Within HSE06 on r²SCAN geometries, an In atom (bonded to 5 O; 3.84 Å from the defect) (the lower in coupling of 2 such) at an O vacancy holding one H (charge +1; as H on metal; the missing O was bonded to 1 In and 2 Ga; nearest metals Ga at 1.6 Å, In at 2.1 Å, Ga at 2.1 Å, In at 3.5 Å and Ga at 3.7 Å) in amorphous indium-gallium oxide (1:1 In:Ga) (remark: such values missed their lab check, which had only other elements; a learned potential made the glass) is found to have a ¹¹⁵In quadrupole coupling C_Q (eQV_zz/h) of 145 MHz.
the gas-phase reaction HfCpCl3 + cyclo[OSiH2OSiH2OSiH2OSiH2] → Hf(OSiH2OSiH2OSiH2OSiH2(cyclo[CHCHCHCHCH]))Cl3 (second reactant: a molecular model of a siloxane ring of four Si; surface modeled: silica) was studied in ωB97M-V//ωB97X-D3(BJ) (remark: not checked against measurements; the new group bends back onto the metal, which a surface may not allow), where its 298 K reaction enthalpy equals 45.0 kJ mol⁻¹.
wurtzite Al0.67Sc0.33N with Zn on 4.17% of the cation sites and O on 4.17% of the anion sites (stress-free, one quasi-random Al30Sc16Zn2N46O2 cell, uniform polarization reversal through the layered hexagonal structure) was studied in r²SCAN, where its Ps along c (ΔP/2) equals 106.3 μC cm⁻².
Sn-O bond scission in Sn(OH)3-OSi(OH)3 (Sn silicate cluster model) by H2O2 in water without O-O bond cleavage (3 extra explicit H2O, [etchant] = 1 M, incoming ligand coordinates to the metal first) was studied in ωB97M-V/SMD//B3LYP-D4 (remark: this method missed its lab check; includes the metal's uptake of water; the metal may hold too few waters; forms with a further bridge, which can be much lower, were left out), where its electronic energy of the post-reactive complex measured from the reactants at infinite separation equals -95.3 kJ mol⁻¹.
B substituting for Si at the coincidence interface of tetragonal MoSi2(110) with Si-terminated 3C-SiC(111) (substituting for Si 1.0 Å from the interface plane, one solute atom per 0.71 nm², matched at 4:9 surface cells, rotated by 0.1°, SiC strained by -2% and -2.3%) was studied in r²SCAN (remark: not checked against measurements; an idealized interface, with no sites tried inside the SiC), where its energy of the segregated solute minus that of the solute on a substitutional site in bulk MoSi2 equals -0.03 eV.
Within r²SCAN, Al diffusion via vacancies in ruthenium monosilicide in Pm-3m (Ru-site substitutional–vacancy pair, vacancy also on the Ru site) is found to have a Bader charge of Al in the lowest-energy configuration of 2.16 e, a magnetic moment of the aluminum atom in the minimum-energy configuration of 0 μB, a defect-induced volume change upon relaxation, lowest-energy state of -2.2 Å^3, a closest Al-Si contact in the lowest-energy structure of 2.59 Å and a closest Al-Ru contact in the lowest-energy structure of 2.83 Å.
the reaction AlCl* → Al* + Cl* on Al/Cu-terminated θ-CuAl2(101) was studied in rev-vdW-DF2 (remark: this method missed its lab check), where its reaction barrier measured from the adsorbed reactant equals 0.39 eV and its energy of the activated complex relative to the reactant in the gas phase equals -1.51 eV.
A C atom (in C6H17HfN3; bonded to 3 H and N; 3.3 Å above the adsorbate-free surface's top heavy atom; one of 2 alike) of reacted Hf(NMe2)4 (split into C6H17HfN3 (on N and Si), H (on N) and C2H6N (on Si)) on clean β-Si3N4(10-10) surface (surface concentration Γ = 0.76 nm⁻²) was studied in HSE06 ΔSCF on r²SCAN+rVV10 geometries (remark: not checked against measurements; other products may be lower), where its C 1s CLS referenced to C bonded to 3 H and N in free Hf(NMe2)4, average of 8 like atoms equals 0.67 eV.
HO2⁻-induced Ti–O scission in Ti(OH)3-OTi(OH)3 (a cluster mimicking TiO2) in aqueous medium via a pathway that preserves the reagent's O–O bond (3 extra explicit H2O, [etchant] = 1 M, incoming ligand coordinates to the metal first) was studied in ωB97M-V/C-PCM//B3LYP-D4 (remark: this method missed its lab check; includes the metal's uptake of water; the metal may hold too few waters; forms with a further bridge, which can be much lower, were left out), where its G_rel of the 4th TS (Ti–O bond-breaking step, 25 °C, separated reactants as reference) equals -51.9 kJ mol⁻¹.
an Ge atom dissolved interstitially in amorphous Si2N2O (averaged over cells with only the lowest-energy site of each counted) was studied in HSE06 on r²SCAN geometries (remark: not checked against measurements; a learned potential made the glass; the guest binds to a flaw of the glass in some cells), where its (2+/0) charge transition level above the VBM equals 1.65 eV.
layered hexagonal AlN co-doped with 16.7 cat% Zn and 16.7 cat% Hf, held flat (on a wurtzite-phase (0001) template at +2% epitaxial strain, single quasirandom Al32Zn8Hf8N48 supercell) was studied in GGA-PBEsol (remark: not checked against measurements), where its a-axis lattice parameter equals 3.283 Å and its c-axis lattice constant equals 4.491 Å.
Within LC-ωPBE-D3(BJ)/SMD//B3LYP-D4, the Si(OH)3-H + ClO⁻ reaction (Si–H oxidation in water) (extra explicit H2O: 3, etchant: 1 mol/L, reaction type: multistep oxidation) (remark: this method missed its lab check) is found to have a G_rel of the reactant complex (RC) at 25 °C, with the infinitely separated reactants set to zero of 11.6 kJ mol⁻¹, a first transition-state free energy referenced to the reactants at infinite separation (silicon–oxygen bond formation, 25 °C) of 41.2 kJ mol⁻¹, a ΔGIM relative to the sum of the isolated reactants (adduct intermediate, T = 25 °C) of 39.0 kJ mol⁻¹, a ΔG(TS2) relative to separated reactants at 25 °C, H–O forms, Si–H breaks and O–Cl breaks of 96.0 kJ mol⁻¹ and a Gibbs energy ΔG of the post-reactive complex relative to the reactants at infinite separation (25 °C) of -419.5 kJ mol⁻¹.